Crystal  Space group  Theory  Result
orthorhombic MgCdZn6O8  Imm2  MACE-MPA-0 (machine-learned potential)  polycrystalline shear modulus in the Voigt-Reuss-Hill approximation 28.18 GPa; Hill-averaged Young's modulus 77.58 GPa; maximum phonon frequency at Γ (simulation cell) 548.3 cm^-1; MgZn3O4–CdZn3O4 mixing energy (Amm2 endmembers as reference) 2.653 meV atom⁻¹
tetragonal SnPbS2  P4/mmm  DFT (LDA)  polycrystalline shear modulus in the Voigt-Reuss-Hill approximation 33.94 GPa; Hill-averaged Young's modulus 87.01 GPa; PbS–SnS mixing energy (Fm-3m endmembers as reference) 7.629 meV atom⁻¹; polycrystalline Poisson's ratio ν (Hill average) 0.282; speed of sound (longitudinal, polycrystalline) 4.077 km/s; polycrystalline shear wave velocity 2.247 km/s
Na9SbP2  Immm  revPBE+D3  polycrystalline shear modulus in the Voigt-Reuss-Hill approximation 12.31 GPa; Hill-averaged Young's modulus 30.53 GPa; maximum phonon frequency at Γ (simulation cell) 239.3 cm^-1; polycrystalline Poisson's ratio ν (Hill average) 0.240; speed of sound (longitudinal, polycrystalline) 3.901 km/s; polycrystalline shear wave velocity 2.282 km/s
monoclinic SnGe2N4  P21/m  DFT-PBEsol  polycrystalline shear modulus in the Voigt-Reuss-Hill approximation 54.48 GPa; Hill-averaged Young's modulus 146.8 GPa; maximum phonon frequency at Γ (simulation cell) 881.4 cm^-1; Sn3N4–Ge3N4 mixing energy (P63/m endmembers as reference) 34.87 meV atom⁻¹; polycrystalline Poisson's ratio ν (Hill average) 0.347; empirical Vickers hardness estimate 8.226 GPa